First-principles data

Formula & Symmetry & System & Theory & Remark & Result \\
\hline
H_O (one H on an O site) in amorphous In-Ga-Zn oxide with In:Ga:Zn = 5:1:3 & - & q = -1, d(H–In) = 1.85 Å, 2.03 Å, d_min(H···O) = 2.43 Å & r²SCAN & a learned potential made the glass; this method's wavenumbers just missed their lab check & highest-frequency H vibrational mode (harmonic) 1385 cm⁻¹; net atomic charge of H from Bader analysis -0.44 e \\
bimolecular gas-phase exchange MoO2I2 + SiH2Cl2 → MoH(O)2I + SiHCl2I & - & - & transition-state theory with Eckart tunneling on ωB97M-V//ωB97X-D3(BJ) & not checked against measurements & log10 of the reaction efficiency k/k_coll at 100 °C in the high-pressure limit -21.0; log10 of the reaction efficiency k/k_coll at 200 °C in the high-pressure limit -17.9; log10 of the reaction efficiency k/k_coll at 300 °C in the high-pressure limit -15.8; log10 of the reaction efficiency k/k_coll at 400 °C in the high-pressure limit -14.4 \\
gaseous InCl3(thf)⁺ & - & doublet, cation of: trichloro(tetrahydrofuran)indium & ωB97X-D3(BJ) & - & ZPE 3.353 eV \\
amorphous In-Ga-Zn oxide (In:Ga:Zn = 1:1:4) & - & Ga atom (neighbours O at 1.85, 1.87 and 1.89 Å; H at 1.56 Å; nearest metal In at 2.83 Å; 1.56 Å from the defect) at an O vacancy holding one H (charge -1; as H on metal; the missing O was bonded to 1 Ga and 3 Zn; nearest metals Ga at 1.7 Å, Zn at 2.0 Å, Zn at 2.5 Å, Zn at 2.6 Å and Zn at 3.3 Å) & HSE06 on r2SCAN geometries & such values missed their lab check; a learned potential made the glass; it may ionize in a larger cell; metals trap two of the electrons, and in HSE06 such forms are almost never as stable as charge +1; includes a lasting rearrangement of the glass & C_Q (e²qQ/h) of ⁷¹Ga -24.7 MHz; electric field gradient asymmetry parameter 0.40 \\
O-vacancy defect near the interface of an amorphous SiO2 film on amorphous InGaZnO4 & - & distance to interface 1 = 4.2 Å, in a-InGaZnO4, nearest neighbors 1 × Ga, 2 × In & HSE & one site in one model & total spin magnetic moment (q = +2) 0.00 μ_B; shortest interatomic distance across the vacant site, Ga-In, for charge state q = +2 4.06 Å \\
cubic gallium antimonide & No. 216 & antiphase boundary with (110) as its boundary plane, normal strain of −3% across the plane (negative = compressive), σ⊥ held at the resulting value and its work included & r²SCAN & - & normal displacement across the fault (positive for expansion) 0.017 Å \\
gaseous MoMeF4⁺ & - & singlet, cation of: tetrafluoro(methyl)molybdenum & r2SCAN-D4//ωB97X-D3(BJ) & a ground state's spin is unsure & singlet-to-triplet electronic energy change 0.78 eV \\
lutetium-doped wurtzite Al0.75Sc0.25N (4.17% of cation sites) & - & σ = 0, Al34Sc12Lu2N48 SQS (one configuration), homogeneous P reversal, wurtzite → h-BN-like → inverted wurtzite & LDA & not checked against measurements & ferroelectric switching energy barrier 80.6 meV per formula unit; energy offset of the reversed-polarization state from the starting state, without dopant migration 6.3 meV per formula unit; Psp (half the switching charge along c) 113.5 μC cm⁻² \\
the reaction cyclo[CCHCHCHCHCH]* + O* → cyclo[CCCHCHCHCH]* + OH* on Rh(111) & - & - & harmonic transition-state theory on optB88-vdW//rev-vdW-DF2 & the same calculation in rev-vdW-DF2 missed its lab check on barriers & 200 °C forward rate constant per site at unit coverages, log10(k/s⁻¹) -2.0; 300 °C forward rate constant per site at unit coverages, log10(k/s⁻¹) 0.7; 400 °C forward rate constant per site at unit coverages, log10(k/s⁻¹) 2.6; lg(k_rev/s⁻¹) at 300 °C, site-normalised, unit coverages 3.9 \\
the gas-phase ion-pair formation e⁻ + Ru(CO)(N2) → Ru(N2)⁻ + CO⁺ + e⁻ & - & - & B2GP-PLYP-D3(BJ)//ωB97X-D3(BJ) & not checked against measurements & thermodynamic threshold (T = 0 K) 15.44 eV \\
amorphous SiO2 surface with OH at an areal density of 4.1 nm⁻² & - & C atom (in C7H11NZr; bonded to H, 2 C and Zr; one of 5 alike) of the adsorbed product of the step O-H* + O-Zr(C5H5)(NMe2)2* → (O)2Zr(C5H5)(NMe2)* + HNMe2 (earlier: ZrCp(NMe2)3 binds at O-H and loses NMe2 as HNMe2), θ = 0.69 nm⁻² & r2SCAN on r2SCAN+rVV10 geometries & one small patch, and a learned potential made the glass; the surface is metastable, as it has a lower form; the product may have lower forms & Bader atomic charge q(C) in the electronic ground state -0.18 e; Bader atomic charge q(C) in the core-hole final state, hole charge counted -1.27 e; number of electrons gained by the adsorbate on core-hole formation from Bader analysis, which overestimates the charge transfer 0.16; peak-to-peak variation of the initial-state carbon 1s shift among like atoms 0.15 eV \\
D023 zirconium trialuminide & - & - & r2SCAN+rVV10//rev-vdW-DF2 & not checked against measurements & ΔfG at T = 200 °C within the harmonic approximation -0.503 eV atom⁻¹; ΔfG at T = 300 °C within the harmonic approximation -0.497 eV atom⁻¹; ΔfG at T = 400 °C within the harmonic approximation -0.491 eV atom⁻¹ \\